{"compound": "tetragonal Zr₄WZn₃", "space_group": "P4/mmm", "system": "(1 1 0) slab, 7.1 Å thick", "method": "HSE", "density of states within about 0.2 eV of the Fermi energy [states/eV per atom]": 0.833}
{"compound": "CaLaPdAu", "system": "(110)-oriented film, ≈10-Å-thick layer", "method": "GGA-PBEsol", "calculated band gap Eg [eV]": 0.00}
{"compound": "orthorhombic Cu₂SiSeTe₂", "space_group": "Cmc2₁", "system": "(0 1 0) slab, 7.0 Å thick", "method": "GGA-PBEsol", "surface energy γ [J/m^2]": 0.11}
{"compound": "GaI2", "space_group": "C2", "system": "(100) surface, 16.5 Å film", "method": "r2SCAN+rVV10", "surface energy γ [J/m^2]": 0.14}
{"compound": "tetragonal CuAlBr₄", "space_group": "P4̄2c", "system": "Sn_Al defect, 1-in-4 replacement", "method": "LAK", "remark": "doubtful", "total spin magnetic moment of the cell [μ_B]": 1}
{"compound": "Ag₂Sn", "system": "(100)-oriented film, approximately 7 Å thick, with In on the outermost Sn sites", "method": "N12", "remark": "doubtful", "density of states within about 0.2 eV of the Fermi energy [states/eV per atom]": 0.391}
{"compound": "rhombohedral Ta₂V₃Mo", "space_group": "R3̄m", "system": "Zr_V defect, 1-in-12 replacement", "method": "r²SCAN", "substitution energy E_sub [eV]": 1.72}
{"compound": "trigonal Sc₃NiGa₃Si₂", "space_group": "P31m", "system": "neutral V_Sc defect, calculated in a cell of 27 atoms", "method": "HSE", "density of states within about 0.4 eV of the Fermi energy [states/eV per atom]": 0.306}
{"compound": "Fe3Si4", "space_group": "C2/m", "system": "(001) surface, 13.3 Å film", "method": "GGA-PBEsol", "magnetic moment [μB per atom]": 0.32}
{"compound": "cubic Ti₃Sn", "space_group": "Pm3̄n", "system": "Sb_Sn defect, 1-in-8 replacement", "method": "r²SCAN", "density of states within about 0.4 eV of the Fermi energy [states/eV per atom]": 1.422}
{"compound": "ZrSi2", "space_group": "C2/c", "system": "Co substituting for Si (next to 2 Si and 6 Zr), 1 in 20", "method": "r²SCAN", "density of states within about 0.4 eV of the Fermi energy [states/eV per atom]": 0.254, "degree of spin polarisation around EF [%]": -11.02, "total spin magnetic moment of the cell [μ_B]": 1.777, "highest spin magnetic moment among all atomic sites [μ_B]": 1.647}
{"compound": "LaMnSbO6", "space_group": "P312", "system": "(11-20) surface, 5.1 Å film", "method": "r²SCAN", "magnetic moment [μB per atom]": 0.33}
{"compound": "tetragonal ZrO₂", "system": "W_Zr defect, 1-in-8 replacement", "method": "r²SCAN", "total spin magnetic moment of the cell [μ_B]": 2, "highest spin magnetic moment among all atomic sites [μ_B]": 1.540}
{"compound": "rhombohedral VTa₂NbC₄", "space_group": "R3̄m", "method": "HSE", "remark": "doubtful: it includes the strain energy of another functional's geometry", "heat of formation [eV/atom]": -0.66}
{"compound": "MgMn2Cl6", "space_group": "C2/m", "system": "neutral Cl vacancy (next to 1 Mg and 2 Mn), 36-atom cell", "method": "rVV10", "remark": "not the ground state", "total spin magnetic moment of the cell [μ_B]": 39, "highest spin magnetic moment among all atomic sites [μ_B]": 4.424}
{"compound": "tetragonal HfNi₂ZnAl₄", "space_group": "I4/mmm", "system": "neutral V_Hf defect, calculated in a cell of 32 atoms", "method": "HSE", "density of states within about 0.4 eV of the Fermi energy [states/eV per atom]": 0.286}
{"compound": "tetragonal VRh₂Ga", "space_group": "P4/mmm", "method": "r²SCAN", "density of states within about 0.4 eV of the Fermi energy [states/eV per atom]": 0.641}
{"compound": "Cd2Zn2S3Te", "space_group": "Pm", "system": "Cu substituting for Zn (next to 3 S and 1 Te), 1 in 8", "method": "GGA-PBEsol", "calculated largest Eg near the Fermi energy [eV]": 0.649, "calculated occupied-unoccupied gap [eV]": 0.000}
{"compound": "trigonal Sr₃Ga₃Ge₂NbO₁₄", "space_group": "P321", "system": "Al_Ga defect, 1-in-6 replacement", "method": "r2SCAN0", "calculated largest Eg near the Fermi energy [eV]": 6.386, "calculated occupied-unoccupied gap [eV]": 6.386}
{"compound": "tetragonal Ca₄MgGa₃", "space_group": "P4/mmm", "method": "HSE", "density of states within about 0.4 eV of the Fermi energy [states/eV per atom]": 0.380}
{"compound": "tetragonal CaNbIr₂Al", "space_group": "I4̄m2", "system": "(1 0 0) slab, 8.3 Å thick", "method": "r²SCAN", "density of states within about 0.2 eV of the Fermi energy [states/eV per atom]": 0.732}
{"compound": "BaSr2Cu", "space_group": "R3m", "system": "Ca substituting for Sr (site 2 of 2), 1 in 14", "method": "r2SCAN+SOC", "density of states within about 0.4 eV of the Fermi energy [states/eV per atom]": 0.996}
{"compound": "tetragonal Y₄Sc₃", "space_group": "I4/mmm", "system": "(1 0 1) slab, 13.6 Å thick", "method": "DFT-LDA", "WF [eV]": 3.28}
{"compound": "hexagonal Sc₂InN", "space_group": "P6₃/mmc", "system": "(101̄0) slab, 5.6 Å thick", "method": "DFT-LDA", "calculated band gap Eg [eV]": 0.00}